First-principles data

Q: What does r2SCAN+rVV10 with HSE06 band edges give for Ag₃PO₄(100) grown on AgLaOS(001)?
A: The ΔEv (Ag₃PO₄ relative to AgLaOS) is -0.740 eV and the ΔEc (Ag₃PO₄ relative to AgLaOS) is -1.36 eV.